Formula & Case & Method & Remark & Isotropic component of the tin-119 hyperfine tensor [MHz] & ¹¹⁹Sn dipolar hyperfine coupling T (A∥ = a$_{iso}$ + 2T) [MHz] \\
\hline
rutile stannic oxide & Zn–N defect pair (Zn$_\text{Sn}$–N$_\text{O}$), charge -2, spin 1/2, about C2v symmetry, nucleus: Sn with 5 O at 2.07 to 2.10 Å and 1 N at 2.08 Å, 2.08 Å from the atom with the most spin, mean of 2 alike & PBEsol on HSE06 geometries & the isotropic part lacks core polarization & 539 & 8.11 \\